Calculated properties

tetragonal Ag₂CuSbSe₄ (space group I4̄2m, no. 121), point defect Li_Ag, 1 out of 8
functional: DFT (PBEsol)
density of electronic states g(E) within roughly 0.4 eV on either side of the Fermi level: 0.382 states/eV per atom

tetragonal Ag₇Al (space group I4/mmm, no. 139)
functional: r2SCAN meta-GGA
E_f: -0.01 eV per atom

trigonal ordered Mg₀.₁₂₅Cd₀.₈₇₅Se₀.₅Te₀.₅ (space group P3m1, no. 156), point defect Se_Te⁰ (site 1 of 4), calculated in a cell of 48 atoms
functional: r2SCAN+rVV10
calculated widest gap in the density of states around EF: 0.706 eV
calculated energy separation between the highest filled and lowest empty states: 0.706 eV

trigonal ordered Hf₃.₅Ti₀.₅ZnGeC₂ (space group P3m1, no. 156), middle impurity pair
functional: HSE06 hybrid DFT
density of electronic states g(E) within roughly 0.4 eV on either side of the Fermi level: 0.315 states/eV per atom

orthorhombic LaSO(110) (space group Cmce, no. 64), 10.7 Å thick layer
functional: r2SCAN meta-GGA
surface energy γ: 0.97 J m⁻²

tetragonal K₄AgCl₅(100) (space group I4, no. 79), 14.3 Å thick layer
functional: sX-LDA
ionization potential: 6.62 eV

monoclinic Sr₂CoB₂O₆ (space group C2/m, no. 12), point defect Lu_Sr, 1 out of 6
functional: r2SCAN meta-GGA
remark: not the ground state
total spin moment ms of the cell: 8 Bohr magnetons
largest local magnetic moment (spin contribution): 2.482 Bohr magnetons

tetragonal LaNiN (space group P4₂/mmc, no. 131)
functional: DFT (PBEsol)
elastic stiffness constant C33: 198.7 GPa
elastic stiffness constant C44: 39.00 GPa
polycrystalline Poisson's ratio ν (Hill average): 0.344

hexagonal CaY₂Cu₆(101̄0) (space group P6/mmm, no. 191), 18.8 Å thick layer
functional: DFT (PBEsol)
work function: 3.72 eV

SnPb5S3Te2Se (space group Cm)
functional: HSE06 hybrid DFT
median ħω of optical transitions: 2.934 eV

La4SnPb3O4 (space group I4mm)
functional: DFT (PBEsol)
E_f: -2.19 eV per atom

Mn6Co2Al7Ge (space group I4mm), middle pair
functional: DFT (PBEsol)
density of electronic states g(E) within roughly 0.4 eV on either side of the Fermi level: 0.545 states/eV per atom
spin polarisation near the Fermi level: -32.22 %
total spin moment ms of the cell: 26.27 Bohr magnetons
largest local magnetic moment (spin contribution): 2.261 Bohr magnetons

L21 HfNi₂Al
functional: rMS-RPBEl
density of electronic states g(E) within roughly 0.4 eV on either side of the Fermi level: 0.660 states/eV per atom

orthorhombic Ti₂Ru (space group Cmcm, no. 63), point defect V_Ru⁰, 36-atom supercell, Ti-rich conditions
functional: r2SCAN+D3(BJ)-ATM
defect formation enthalpy ΔHf: 1.70 eV

Nb6WRh (space group I4/mmm), (100) surface, 9.1 Å film
functional: HSE06 hybrid DFT
density of electronic states g(E) within roughly 0.2 eV on either side of the Fermi level: 0.754 states/eV per atom

Sn3Se3S (space group P21/m), sheet, 2 layers
functional: optB86b-vdW
ionization potential: 4.92 eV

CoPt4Ni (space group P4/mmm), (110) surface, 7.7 Å film
functional: HSE06 hybrid DFT
remark: doubtful: it includes the strain energy of another functional's geometry
surface energy γ: 2.00 J m⁻²

orthorhombic ordered In₀.₆₂₅Ga₀.₃₇₅ (space group Fmmm, no. 69)
functional: r2SCAN-L
density of electronic states g(E) within roughly 0.4 eV on either side of the Fermi level: 0.447 states/eV per atom

o-LuFeO₃(100), 8.3 Å thick layer
functional: HSE06 hybrid DFT
largest local magnetic moment (spin contribution): 4.162 Bohr magnetons

Ta3Nb4Fe (space group P4/mmm), neutral Nb vacancy (8-fold site), 32-atom cell
functional: r2SCAN meta-GGA
density of electronic states g(E) within roughly 0.4 eV on either side of the Fermi level: 1.071 states/eV per atom
spin polarisation near the Fermi level: 1.39 %
largest local magnetic moment (spin contribution): 2.111 Bohr magnetons

TaW3S5Se3 (space group Cm), neutral S-on-Se antisite (site 1 of 3), 24-atom cell, from the pure elements
functional: MS-PBEl
remark: doubtful: it includes the strain energy of another functional's geometry
defect formation enthalpy ΔHf: -0.35 eV

monoclinic Bi₂Se₃O₁₀ (space group C2/c, no. 15), point defect Te_Se (4-fold site), 1 out of 6
functional: HSE06 hybrid DFT
calculated widest gap in the density of states around EF: 4.134 eV
calculated energy separation between the highest filled and lowest empty states: 4.134 eV

orthorhombic lanthanum triiodide (space group Cmcm, no. 63), sheet, layer count 2
functional: TASK
ionization potential: 6.33 eV

orthorhombic CrRh₂Ni₅ (space group Pbam, no. 55), point defect V_Ni⁰ (site 1 of 3), calculated in a cell of 32 atoms
functional: HSE06 hybrid DFT
density of electronic states g(E) within roughly 0.4 eV on either side of the Fermi level: 0.401 states/eV per atom
spin polarisation near the Fermi level: -14.14 %
largest local magnetic moment (spin contribution): 3.093 Bohr magnetons